First-principles data

Compound	Space group	System	Theory	Result	experiment
TaSnSe4	P2/m	sheet, 1 layer	vdW-DF-C09	workfunction 5.5 eV	-
Sn2S3Se	C2/m	-	r²SCAN+D3(BJ)	E$_{form}$ -0.6 eV/atom	-
FeCo$_4$(100) slab	No. 12	7.1 Å thick film	PBEsol	mean density of states in a window of roughly ±0.2 eV centred on E$_F$ 0.998 states/eV per atom; spin polarization P close to the Fermi level -62.64 %; maximum site-projected spin moment 2.595 Bohr magnetons	-
chalcostibite CuSbS$_2$(010) slab	-	5.7 Å thick film	PBE	ionization potential (IP) 5.0 eV	CuSbS2 (Pnma): ionisation energy 4.98 eV (surface cleaned in vacuo, no thermal treatment, Sb- and S-rich surface, XPS)
Zr$_3$CN	No. 161	S$_{C}$, 25% S-doped	PBEsol	mean density of states in a window of roughly ±0.4 eV centred on E$_F$ 0.536 states/eV per atom	-
Mo4SeTe7	P3m1	neutral H interstitial, 36-atom cell	LDA	calculated energy gap between occupied and unoccupied states 0.000 eV	-
Ta$_2$Si	No. 225	Va$_{Si}^{×}$, simulation box of 24 atoms	PW91	mean density of states in a window of roughly ±0.4 eV centred on E$_F$ 0.714 states/eV per atom	-
YAlO$_3$	No. 74	Va$_{Y}^{×}$, simulation box of 40 atoms	PBEsol	M$_{tot}$ per cell 3 Bohr magnetons; maximum site-projected spin moment 0.446 Bohr magnetons	-
In$_3$As$_2$P	No. 36	-	PBEsol	B$_0$ 58 GPa	-
AgP2SbSe6	C2	sheet, 1 layer	LDA	ionization potential (IP) 5.7 eV	-
Mg$_4$GaBi(11$\bar{2}$0) slab	No. 166	4.7 Å thick film	PBEsol	mean distance to the closest neighbouring atom 2.703 Å; distance between the top and bottom atomic planes of the slab 3.024 Å; minimum atomic pair distance r$_{min}$ 2.631 Å	-
WN	No. 186	-	LDA	length of lattice vector a 2.872 Å; cell length c 6.356 Å; calculated density 14.47 g/cm³; mean distance to the closest neighbouring atom 1.974 Å; minimum atomic pair distance r$_{min}$ 1.974 Å	WN (phase not stated): density 15940 kg/m³, or 15.94 g/cm³